| compound | symmetry | method | ΔHf [eV/atom] | lab value |
|---|---|---|---|---|
| Po₂Te₃ | C2/m, No. 12 | r²SCAN+rVV10 | 0.0 | - |
| K2LiVO4 | Cmc21 | r²SCAN | -2.4 | - |
| LaLuSc2O6 | Pmc21 | r²SCAN | -3.8 | - |
| BaBi₃O₄SeI | P4/nmm, No. 129 | r²SCAN | -1.5 | - |
| Ta₃WNi₄B₄ | Pm, No. 6 | r²SCAN | -0.6 | - |
| CsTaO3 | C2/m | HSE06 | -2.7 | - |
| TiO₂ | C2/m, No. 12 | r²SCAN | -3.3 | TiO2 (phase not stated): formation enthalpy = -944.7 kJ/mol (298 K) |
| MgIn2SiP4 | I-42m | r²SCAN+rVV10 | -0.4 | - |